DFT results

According to PBE barriers and bonds in kinetic Monte Carlo, Au on Pd(100), at 342 K and 0.05 ML/s has a log₁₀(N_isl/cm⁻²) of 12.44 and an uncovered fraction of the seed surface after depositing 1 ML of 2.92 %.
At the PBE barriers and bonds in kinetic Monte Carlo level, palladium homoepitaxy on the (100) surface at a growth temperature of 710 K and a growth rate of 100 ML/s shows a log₁₀(N_isl/cm⁻²) of 12.32 and an uncovered fraction of the seed surface after depositing 1 ML of 3.62 %.